PBE predicts that Pb substituting for W in Ta2WMoN4 (space group P-6m2, #187) (substitution level 1/4) has a lattice parameter a of 2.928 Å, a c-axis length of 11.72 Å, an average of the 6 shortest interatomic distances from the doping site of 2.392 Å and a change in cell volume per atom of 3.169 %.
PBEsol+U gives Hf substituting for Bi in tetragonal scheelite BVO (space group I41/a, #88) (substitution level 1/4) a net μ_spin per cell of 1.001 Bohr magnetons and a maximum site-projected spin moment of 0.946 Bohr magnetons.
PBEsol predicts that a neutral vacant Si site in L12 trinickel silicide (32-atom supercell) has a net μ_spin per cell of 2.555 Bohr magnetons and a maximum site-projected spin moment of 0.133 Bohr magnetons.
PBE gives Zn2SeTe (space group R3m, #160) a formation energy per atom of -0.56 eV atom⁻¹.
LDA gives a neutral vacant N site (site 2 of 2) in β-silicon nitride (28-atom cell, N-rich growth conditions) (remark: doubtful: it includes the strain energy of another functional's geometry) a formation energy E_f of 6.34 eV.
PBEsol predicts that a neutral H interstitial in Ge3C (space group P3m1) (36-atom cell, Ge-rich) has a formation energy E_f of -0.07 eV.
PBE gives C substituting for N in a sheet of zirconium nitride bromide (substitution level 1/8) (remark: doubtful: it includes the strain energy of another functional's geometry) a ΔE_sub of 3.94 eV.
rev-vdW-DF2 gives a sheet of graphite (C) (space group P63/mmc) (5 layers) a mean NN distance of 1.423 Å, a geometric thickness (center to center of the outermost atoms) of 13.27 Å and a mean layer spacing of 3.318 Å.
r²SCAN+SOC predicts that the (110) surface plane of thorium disilicide (space group I41/amd, #141) (7.2 Å thin film) (remark: doubtful: it includes the strain energy of another functional's geometry) has a surface formation energy of 0.97 J m⁻².
PBE predicts that Pd substituting for Cu in C15b MgCu4Sn (substitution level 1/16) (remark: doubtful: it includes the strain energy of another functional's geometry) has a ΔE_sub of -0.42 eV.
vdW-DF-cx gives the (100) surface of ZrO2 (space group P42/nmc) (9.0 Å film) an IP of 5.22 eV.
PBE predicts that HfMoWTiO8 (space group Pmmm) has a D_calc of 7.469 g/cm^3, a mean NN distance of 2.016 Å, a lattice parameter a of 3.018 Å, a unit-cell parameter b of 6.757 Å, a c-axis length of 6.915 Å and an avg. distance from W to its 6 NNs of 2.018 Å.
ADP (force field) gives the (0001) surface plane of hcp nickel (10.2 Å thin film) a surface formation energy of 1.92 J m⁻². Experiment gives Ni (Fm-3m) a mean surface energy of 2.28 J/m² (solid-vapor surface).
PBEsol predicts that the (11-20) surface plane of B2NP (space group R3m, #160) (8.7 Å thin film) has a surface formation energy of 0.64 J m⁻².
rev-vdW-DF2 gives orthorhombic germanium monosulfide (space group Pnma, #62) an electron effective mass m* of 0.27 m0.
RPBE gives the (110) surface plane of full-Heusler VCo2Si (8.0 Å thin film) a magnetic moment of 0.29 μB per atom.
r²SCAN gives Pb substituting for Al (site 2 of 3) in GaAlP2 (space group P3m1, #156) (substitution level 1/9) a lattice parameter a of 3.894 Å, a c-axis length of 19.08 Å, an average of the 4 shortest interatomic distances from the doping site of 2.675 Å and a change in cell volume per atom of 2.314 %.
GFN1-xTB (tight binding) predicts that B substituting for Se (3-fold site) in Chevrel-phase Mo6InSe8 (space group R-3) (1 in 16) has a DOS within ~0.4 eV of EF of 0.721 states/eV per atom.
PBEsol gives the (11-20) surface plane of Ag2CuAl (space group P3m1, #156) (4.2 Å thin film) a surface formation energy of 1.36 J m⁻².
PBEsol gives the (100) surface plane of WMnCo2P2 (space group Pmn21, #31) (7.1 Å thin film) a mean NN distance of 2.247 Å, an extent of the slab's atomic coordinates along the surface normal of 5.545 Å and a shortest interatomic distance of 2.153 Å.
PBEsol gives Al substituting for Ga in BaGa2H2 (space group P-3m1, #164) (substitution level 1/12) a DOS within ~0.4 eV of EF of 0.070 states/eV per atom.
vdW-DF2 predicts that Mg3ZnSn2Si2N8 (space group C2, #5) (remark: doubtful) has a hole effective mass mh* harmonically averaged over directions of 1.175 m0.
r²SCAN predicts that L10 FeNi (space group P4/mmm, #123) (remark: doubtful: the cell and its end members may not have kept one structure) has an enthalpy of mixing ΔH_mix with respect to pure Fm-3m nickel and Fm-3m iron of -477.4 meV atom⁻¹.
PBE predicts that HfTi3N4 (space group C2/m, #12) has a volume of 10.2 Å^3/atom.
PBE gives the (0001) surface plane of TaGeSi (space group P3212, #153) (4.4 Å thin film) a DOS within ~0.2 eV of EF of 0.518 states/eV per atom.
HSE06 predicts that the (110) surface of zinc-blende GaSb (space group F-43m) (8.6 Å film) has a CBM depth below vacuum of 3.73 eV. Measurements on it find an electron affinity of 4.06 eV (single crystal, (110) face, photoelectric threshold minus gap).
HSE06@PBE gives CdZn2Te3 (space group I-4m2, #119) a computed lowest direct bandgap of 1.868 eV.
PET-MAD-S 1.6 (machine-learned potential) gives Zn3CdSe2STe (space group Pmm2, #25) an incompressibility of 56 GPa.
r²SCAN gives a neutral N vacancy (next to 6 Ti) in ZrTi3N4 (space group Pm-3m) (32-atom cell, from the pure elements) a formation energy E_f of 2.89 eV.
r²SCAN gives Cl substituting for S in lithium sulphide (space group Immm, #71) (+3.6% (110) epitaxial strain, dopant fraction 1/16) (remark: doubtful) a net μ_spin per cell of 0.001 Bohr magnetons and a maximum site-projected spin moment of 0.000 Bohr magnetons.
PBE gives the (101) surface of collapsed tetragonal CaFe2As2 (space group I4/mmm) (7.3 Å film) (remark: doubtful) a DOS within ~0.2 eV of EF of 1.275 states/eV per atom.
PBE+D3(BJ) gives bismuth oxysulfide (space group I4/mmm, #139) (remark: doubtful: it includes the strain energy of another functional's geometry) a formation energy per atom of -1.08 eV atom⁻¹.